Computed values

When MgSnVO3F3 [P21] (temperature: 300) is calculated with Boltzmann equation in the hybrid HSE06, the mean phonon Γ/ω (HSE06, 300 K) is 1.4 % and the relative coherence contribution to the lattice thermal conductivity at room temperature (BTE, HSE06) is 5.75 %.